First-principles data

When UPt₂ (space group Cmcm, No. 63) is calculated with PBE, the net magnetic moment is 0.0 μB/atom.
We ran r2SCAN on ZrRu₃B (space group Pm3̄m, No. 221) and found that its net magnetic moment is 0.0 μB/atom.
When double perovskite Ba2ScNbO6 (space group Fm-3m) is calculated with derived from the RPA on formation and cohesion (on PBEsol's orbitals), the formation energy per O atom by the RPA is -5.61 eV.
When Eu₂Pd₅AuH (space group Pmmm, No. 47) is calculated with PBEsol, the energy to lift an f electron into the empty bands, in the Hubbard-I limit is 7.0 eV.
When La₃LuZn₃Ta₂O₁₄ (space group P321, No. 150) is calculated with HSE06, the theoretical band gap is 5.0 eV.
When SrB4O7 (space group Pmn21) is calculated with r2SCAN, the formation energy is -2.8 eV/atom. In experiments on it, the formation enthalpy is -3332.6 kJ/mol, or -2.8783 eV/atom (orthorhombic, 298 K).
We ran r2SCAN+rVV10 on Rb2NaBiF6 (space group Fm-3m) and found that its bulk modulus is 43 GPa.
We ran r2SCAN on Sc₃Ga₂Si (space group Cmcm, No. 63) and found that its density is 4.33 g/cm³, its energy above competing phases is 0 meV/atom, its cohesive energy is 4.49 eV/atom and its states at Fermi level is 0.71 per eV per atom.
We ran r2SCAN on Hf₉Os₄Si (space group P6₃/mmc, No. 194) (remark: the crystal is unstable) and found that its energy given off on taking up F2 is 10.52 eV per molecule.
When GdAgAl (space group P-62m) is calculated with r2SCAN, the largest atomic moment is 7.23 μB, the magnetisation is 1.38 T, the size of the spin polarisation at Fermi level is 9 % and the lead of parallel spins over the best other order is 24 meV per magnetic atom.
We ran PBE on La₃EuSb₂Te₃ (space group P6₃/mcm, No. 193) and found that its largest atomic moment is 6.87 μB, its magnetisation is 0.30 T, its size of the spin polarisation at Fermi level is 42 % and its lead of parallel spins over the best other order is 1 meV per magnetic atom.
When SiH₃F (space group Cmc2₁, No. 36) is calculated with r2SCAN, the theoretical band gap is 6.4 eV.